Formula  Space group  Functional  Remark  Result
WPd4  I4/m  EAM (force field)  -  C44 58.95 GPa; Hill-averaged Poisson ratio 0.397; longitudinal sound speed in the polycrystalline material 3.979 km/s; aggregate shear-wave velocity VS 1.647 km/s; Debye temperature (elastic) 222.3 K
tetragonal YTi2Co2  I4/mmm, tetragonal  BEEF-vdW  doubtful: it includes the strain energy of another functional's geometry  formation energy -0.3 eV per atom